## (101)-oriented alpha-cristobalite SiO2 with 4.9 Q3 Si-OH surface sites per nm², band of the bend of OH bonded to Si (mixed with the Si-O stretch of OH bonded to Si; one mode per cell) at the reacting site after the step O-MoCl3(OH)* + H2O → O-MoCl2(OH)2* + HCl (earlier: MoCl5 binds at O-H and loses Cl as HCl, then H2O replaces the grafted group's Cl with OH, releasing HCl), 1.6 nm² supercell
PBEsol results
remark: such values missed their lab check in r2SCAN+rVV10; the product may have lower forms
harmonic wavenumber: 1013 cm-1